Crystal	Symmetry	Case	Method	Remark	Result	measured
In5Al2Sb7	I-4m2	-	PET-OMat-S (machine-learned potential)	-	B_0 40 GPa	-
Tl2CsRbBrCl3	Pm	-	PBEsol	-	B_0 18 GPa	-
SrPb5Se6	C2/m	-	PBEsol	-	calculated lowest direct band-gap energy E_dir 0.775 eV	-
BaAs (barium arsenide)	P-6m2	-	PET-OMAD-S (machine-learned potential)	-	elastic stiffness c44 16.28 GPa; polycrystalline Poisson's ratio ν (Hill average) 0.302; polycrystalline longitudinal sound velocity 3.182 km/s; transverse sound velocity v_t of the polycrystalline aggregate 1.694 km/s; Debye temperature (elastic) 172.6 K	-
Pb3S2Se	C2/c	under biaxial strain of -1.6% in the (001) plane	LDA	-	energy difference ΔE with respect to the unstrained lattice 2.781 meV atom⁻¹; average in-plane stress (σ_xx + σ_yy)/2 (tensile > 0) -1.138 GPa	-
intermetallic Y3Ru2Au	P4/mmm	-	PBEsol	without LO-TO splitting	highest phonon wavenumber at q = 0 (without LO–TO splitting) 214 1/cm	-
intermetallic V2TaIr	P42/mmc	-	PBEsol+DMFT	-	largest persistent d-electron local moment in the paramagnet 0.206 Bohr magnetons; largest instantaneous d-shell magnetic moment 1.879 Bohr magnetons; quasiparticle mass enhancement 1/Z 1.212	-
Sr2Ag	I4/mmm	-	HSE06	doubtful: it includes the strain energy of another functional's geometry	heat of formation -0.15 eV atom⁻¹	-
Mg2Al3GaO8	R-3m	-	r2SCAN	-	mean atomic volume 9.7 Å^3/atom	-
V2Ag2MgBaO8	P-3	+1.5% axial strain in the [1-100] direction	PET-OMAD-S (machine-learned potential)	-	mean atomic volume 13.4 Å^3/atom	-
Ti3NbCN3	Pmm2	-	SevenNet-l3i5 (machine-learned potential)	-	B_0 295 GPa	-
molybdenum(IV) telluride	P-6m2	under biaxial strain of +1% in the (0001) plane	r2SCAN+rVV10	-	lattice constant a 3.577 Å; lattice constant c 7.806 Å; crystallographic density D_x 6.743 g cm⁻³; mean nearest-neighbour (NN) spacing 2.730 Å; smallest first-neighbour distance of molybdenum 2.730 Å; distance from molybdenum to the furthest atom in its first coordination sphere 2.730 Å	unstrained MoTe2 (P63/mmc): density = 7.7 g/cm³